Calculated properties

| compound | space group | case | functional | remark | result | experiment |
|---|---|---|---|---|---|---|
| triclinic AgTeO | P1 | -2% biaxial strain in the (001) plane | DFT (PBEsol) | - | calculated band gap 0.31 eV | - |
| tetragonal KTlTe₂ | I4/mcm | - | hybrid DFT (HSE06) | - | calculated band gap 0.79 eV | - |
| monoclinic ordered La₂Ti₂Si₀.₅Ge₀.₅O₉ | Cm | - | DFT (PBEsol) | doubtful | electron effective mass 2.16 m_e | - |
| tetragonal La₄IrZn₃ | P4/mmm | - | BEEF-vdW | - | density of states within about 0.2 eV of the Fermi level 0.856 states/eV per atom | - |
| rhombohedral CrGeF₆ | R3̄ | - | DFT (r2SCAN) | doubtful: this method may have relaxed the cell to another structure than the given one | lowest optical phonon at the zone centre (negative if imaginary) 101.5 cm⁻¹ | - |
| hexagonal ordered YCuGe₀.₅Sn₀.₅ | P6̄m2 | - | DFT (r2SCAN) | without LO-TO splitting | highest zone-center phonon 240 cm-1 | - |
| trigonal Li₃YSc₂S₃Te₃ | P31m | - | HISS | - | calculated smallest direct gap 2.965 eV | - |
| ZrSi3CGe3 | R3m | - | r2SCAN+SOC | - | calculated band gap 0.00 eV | - |
| Ta4GaZnC2 | P-6m2 | - | r2SCAN+D3(BJ)-ATM+SOC | - | volume 14.1 Å³/atom | - |
| In2TeSe | P1 | - | r2SCAN+D3(BJ) | - | lattice constant a 4.251 Å; lattice constant b 5.051 Å; lattice constant c 6.290 Å; density 6.035 g/cm³; mean distance to the nearest neighbour 2.739 Å; mean distance from Se to its 3 nearest neighbours 2.703 Å | - |
| orthorhombic ReNi₅ | Cmmm | - | HISS | - | calculated band gap 0.00 eV | - |
| hexagonal Ti₆Ge₂Si | P6̄2m | - | DFT (PBEsol) | - | bulk modulus 144 GPa | - |
| orthorhombic CdPb₂S₃ | Immm | +1.6% biaxial strain in the (001) plane | DFT (PBEsol) | without LO-TO splitting | highest zone-center phonon 232 cm-1 | - |
| Cd2ZnSe2Te | P3m1 | - | Stillinger-Weber (force field) | - | lowest optical phonon at the zone centre (negative if imaginary) 57.01 cm⁻¹ | - |
| orthorhombic CuAlGaO₄ | Imma | - | PBEsol+D3 | doubtful: it includes the strain energy of another functional's geometry | formation energy -1.93 eV/atom | - |
| monoclinic ordered In₀.₂Ga₀.₈Sb₀.₄P₀.₆ | Cm | - | HSEsol | doubtful | electron effective mass 0.11 m_e | - |
| tetragonal ordered Mg₀.₂₅Cd₀.₅Hg₀.₂₅Se | I4̄2m | -1.2% biaxial strain in the (001) plane | GLLB-SC | - | calculated band gap 1.63 eV | - |
| tetragonal La₂YCd | P4/mmm | - | DFT (PBEsol) | doubtful | density of states within about 0.2 eV of the Fermi level 1.365 states/eV per atom | - |
| cubic MnGa₄ | Im3̄m | +1% biaxial strain in the (111) plane | rVV10 | - | magnetic moment 0.00 μB/atom | - |
| tetragonal Pd₅In₇ | I4mm | - | vdW-DF | doubtful: it includes the strain energy of another functional's geometry | formation energy -0.29 eV/atom | - |
| orthorhombic Mg₃La₃Sc₃CdIn₂ | Imm2 | - | DFT (PBEsol) | - | density of states within about 0.4 eV of the Fermi level 0.898 states/eV per atom; highest zone-centre vibration of the computed cell 223.1 cm⁻¹; energy of mixing from MgLaScIn and MgLaScCd in the F-43m structure -1.146 meV/atom | - |
| cubic NaCaCdSb | F4̄3m | - | DFT (PBEsol) | - | Poisson's ratio (Hill average) 0.233; longitudinal speed of sound in a polycrystal 3.673 km/s; transverse speed of sound in a polycrystal 2.168 km/s; elastic Debye temperature 240.4 K | - |
| hcp Ir | - | - | DFT (PBEsol) | - | elastic Debye temperature 367.2 K | Ir (Fm-3m): Debye temperature = 429.62 K (from elastic constants, zero-temperature value, extrapolated from 4 K) |
| trigonal Y₂Zn₆In | P3̄m1 | - | DFT (PBEsol) | - | volume 18.1 Å³/atom | - |
| HfTiSi | P4/nmm | +0.8% uniaxial strain along [110] | r2SCAN+SOC | - | volume 17.2 Å³/atom | - |
| rhombohedral HgGa₄P₄Se | R3m | +1.5% biaxial strain in the (0001) plane | PET-MAD-S 1.6 (machine-learned potential) | - | lowest optical phonon at the zone centre (negative if imaginary) 25.48 cm⁻¹ | - |
| Mn₂AlB₂ MAB phase | Cmmm | -2% uniaxial strain along [100] | DFT (r2SCAN) | without LO-TO splitting | highest zone-center phonon 939 cm-1 | - |
| CuPdAs | P4/nmm | - | PET-MAD-S 1.6 (machine-learned potential) | doubtful: the cell is unstable against strain in DFT | elastic constant C44 2.19 GPa; Poisson's ratio (Hill average) 0.448 | - |
| orthorhombic MgZn₂SSe₂ | Immm | - | DFT (PBEsol) | - | formation energy -0.72 eV/atom | - |
| hexagonal ZrGaSi | P6̄m2 | - | DFT (LDA) | - | formation energy -0.44 eV/atom | - |
| monoclinic ordered PtS₀.₅Se₁.₅ | Cm | at 2 GPa | MS-PBEl | - | density of states within about 0.2 eV of the Fermi level 0.155 states/eV per atom | - |
| monoclinic Ta₄CN | C2/m | - | DFT (r2SCAN) | - | formation energy -0.84 eV/atom | - |